| compound | space group | case | method | remark | electron affinity (EA) [eV] |
|---|---|---|---|---|---|
| orthorhombic AgHS | Ama2 | (110) surface plane, 10.8 Å thick | hybrid DFT (HSE06) | - | 3.41 |
| triclinic CoSb2O3Br2 | P-1 | sheet, thickness of 2 layers | rVV10 | not the ground state | 4.57 |
| monoclinic ZrHf2S4Se2 | C2 | sheet, number of layers: 1 | rVV10 | - | 5.22 |
| orthorhombic Au2RbPSe4 | I222 | (010) surface plane, 4.0 Å thick | GAM | - | 3.12 |
| cubic double perovskite TaHoBa2O6 | - | (110) surface plane, 5.9 Å thick | DFT (r2SCAN) | - | 2.55 |
| orthorhombic SrO2 | Immm | (010) surface plane, 10.9 Å thick | PBEsol+D3(BJ) | - | 2.25 |
| monoclinic VNbO5 | P2_1/m | (010) surface plane, 9.2 Å thick | hybrid DFT (HSE06) | - | 4.56 |
| ZrGe2O6 | - | (10-11) film, thickness: approx. 12 Å, indexing: ordered cell, substitution: S for outermost O | HSEsol+SOC | - | 3.47 |
| tetragonal MgB2S4 | I4/m | (100) surface plane, 13.5 Å thick | DFT-PBEsol | - | 3.94 |
| monoclinic SnTi2ZrSe8 | P2/m | sheet, thickness of 2 layers | r²SCAN+D3(BJ) | - | 5.79 |
| Ra2MgF6 | I4/mmm | (100) surface, 4.1 Å film | hybrid DFT (HSE06) | - | 1.44 |
| CdSbP | C2 | (100) surface, 6.6 Å film | hybrid DFT (HSE06) | - | 4.23 |